* a-InGaZnO₄ (low density, 4.75 g/cc), O atom (bonded to 2 Ga and 1 Zn; 2.84 Å from the defect) at an O vacancy holding two H (charge +2; as one H on metal and a hydroxyl; the missing O was bonded to 2 In, 1 Ga and 1 Zn; nearest metals Ga at 1.9 Å, In at 2.2 Å, In at 2.6 Å, Zn at 2.6 Å and Zn at 3.5 Å): r²SCAN (remark: not checked against measurements; a learned potential made the glass; without the cell's charged background, about 0.2 eV higher per unit of positive charge; with the core hole its sign may differ) O 1s binding energy shift without final-state effects, relative to the O average in the defect-free film 0.60 eV, O 1s BE shift (initial state only, same atom, defective minus pristine) 0.09 eV